BaCoSO [Cmcm], +0.75% uniaxial strain along [010]
functional: CHGNet 0.3.0 (machine-learned potential)
energy difference ΔE with respect to the unstrained lattice: 0.082 meV atom⁻¹
longitudinal stress in uniaxial tension (+) or compression (−): 0.192 GPa

W₃SnS₄Te₄ [#156]
functional: PET-OMat-S (machine-learned potential)
remark: doubtful: it includes the strain energy of another functional's geometry
ΔH_f: -0.27 eV/atom